First-principles data

Formula	Symmetry	System	Functional	Result
cobalt beryllium boride (Co3Be2B)	Cmcm, #63	-	DFT-r2SCAN	density 6.68 g/cm³; energy above competing phases 99 meV/atom; cohesive energy 4.82 eV/atom; states at Fermi level 0.41 per eV per atom
Zr2TaGe2	P4/mbm	-	the Boltzmann equation for a metal (on r2SCAN's electron-phonon coupling, with PBEsol's spin-orbit correction)	mean free path of electrons at 300 K in r2SCAN, with any correction for spin-orbit coupling 10.4 nm; phonon-limited resistivity at 300 K 20.98 μΩ cm; resistivity at 300 K of a square wire 8 nm wide in r2SCAN, with any correction for spin-orbit coupling 46.0 μΩ cm; Drude lifetime of the electrons at 300 K in r2SCAN, with any correction for spin-orbit coupling 20.2 fs; ratio of the highest to the lowest resistivity by direction in r2SCAN, with any correction for spin-orbit coupling 1.28; phonon-limited resistivity at 300 K along the best direction in r2SCAN, with any correction for spin-orbit coupling 19.44 μΩ cm
LiHgPO4	P-42_1m, #113	-	r2SCANh	calculated least direct gap 4.10 eV; density 5.90 g/cm³; energy above competing phases -4 meV/atom
AgAsO2	Pbca	(001) surface	DFT-r2SCAN	ionization energy 5.54 eV